{"compound": "gas-phase oxidative addition NbHCp2 + H2O → NbH2Cp2(OH)", "method": "PBE0-D3(BJ)//ωB97X-D3(BJ)", "remark": "the same calculation in ωB97M-V missed its lab check on transition metals' reaction enthalpies", "enthalpy change from reactants to products at 298 K [kJ/mol]": -73.9}
{"compound": "formation of GeCl and SiCl4 from GeCl2 and SiCl3 via gas-phase abstraction", "method": "PW6B95-D3(BJ)//ωB97X-D3(BJ)", "enthalpy change from reactants to products at 298 K [kJ/mol]": -40.2}
{"compound": "gas-phase ligand exchange between PtH3F3 and AlH3 to form PtH4F2 and AlH2F", "method": "ωB97M-V//ωB97X-D3(BJ)", "remark": "not checked against measurements; a species has a lower, rearranged form; strong spin-orbit coupling is left out; a species is a high-lying triplet, not what would really form", "enthalpy change from reactants to products at 298 K [kJ/mol]": -289.2, "ΔG_rxn (100 °C, 1 bar) [kJ/mol]": -295.8, "ΔG_rxn (200 °C, 1 bar) [kJ/mol]": -297.6, "ΔG_rxn (300 °C, 1 bar) [kJ/mol]": -299.4, "ΔG_rxn (400 °C, 1 bar) [kJ/mol]": -301.2}
{"compound": "the gas-phase addition RuOF4 + SiH2Cl2 → Ru(SiH2ClO)ClF4", "method": "PBE0-D3(BJ)//ωB97X-D3(BJ)", "remark": "not checked against measurements; spin-contaminated; a species has a lower, rearranged form", "enthalpy change from reactants to products at 298 K [kJ/mol]": 5.5}
{"compound": "the gas-phase ligand exchange TaH(CH3O)4 + AlH3 → TaH2(CH3O)3 + AlH2(CH3O)", "method": "PBE0-D3(BJ)//ωB97X-D3(BJ)", "remark": "not checked against measurements", "enthalpy change from reactants to products at 298 K [kJ/mol]": 12.3}
{"compound": "abstraction reaction O + Ir(Me-amd)(CO)2 → OH + Ir(CH3NC(CH2)NCH3)(CO)2 (gas phase)", "system": "Me-amd: N,N'-dimethylacetamidinate", "method": "PW6B95-D3(BJ)//ωB97X-D3(BJ)", "remark": "the same calculation in ωB97M-V missed its lab check on transition metals' reaction enthalpies", "enthalpy change from reactants to products at 298 K [kJ/mol]": -32.2}
{"compound": "gas-phase reaction CH2CNCCH → CH2CN + CHC", "method": "r2SCAN+rVV10//PBE0-D3(BJ)", "remark": "not checked against measurements", "molar enthalpy of reaction at 298 K [kJ/mol]": 355.3}
{"compound": "gas-phase ligand exchange NiCp(NO) + AlH3 → NiH(NO) + AlH2Cp", "method": "PBE0-D3(BJ)//ωB97X-D3(BJ)", "remark": "not checked against measurements; spin-contaminated", "enthalpy change from reactants to products at 298 K [kJ/mol]": 119.2}
{"compound": "gas-phase ligand exchange PtH(CH3)2Cp + SiH4 → PtH2(CH3)Cp + SiH3CH3", "method": "PW6B95-D3(BJ)//ωB97X-D3(BJ)", "remark": "not checked against measurements", "enthalpy change from reactants to products at 298 K [kJ/mol]": -59.8}
{"compound": "gas-phase ligand exchange between GeH3CH3 and Al(CH3)3 to form GeH2(CH3)2 and AlH(CH3)2", "method": "CCSD(T)//ωB97X-D3(BJ)", "remark": "not checked against measurements", "enthalpy change from reactants to products at 298 K [kJ/mol]": 11.8}
{"compound": "the gas-phase insertion WO2Cl2 + GeH2 → WO2(GeH2Cl)Cl", "method": "ωB97M-V//ωB97X-D3(BJ)", "remark": "this method missed its lab check on transition metals' reaction enthalpies", "enthalpy change from reactants to products at 298 K [kJ/mol]": -122.7, "ΔG_rxn (100 °C, 1 bar) [kJ/mol]": -68.9, "ΔG_rxn (200 °C, 1 bar) [kJ/mol]": -53.5, "ΔG_rxn (300 °C, 1 bar) [kJ/mol]": -38.2, "ΔG_rxn (400 °C, 1 bar) [kJ/mol]": -22.8}
{"compound": "gas-phase addition Mo((CH3)3CN)2(N(CH3)2)2 + CH3OH -> Mo((CH3)3CNH)((CH3)3CN)(N(CH3)2)2(CH3O)", "method": "ωB97M-V//ωB97X-D3(BJ)", "remark": "not checked against measurements", "enthalpy change from reactants to products at 298 K [kJ/mol]": -25.7, "ΔG_rxn (100 °C, 1 bar) [kJ/mol]": 53.3, "ΔG_rxn (200 °C, 1 bar) [kJ/mol]": 73.1, "ΔG_rxn (300 °C, 1 bar) [kJ/mol]": 92.5, "ΔG_rxn (400 °C, 1 bar) [kJ/mol]": 111.5}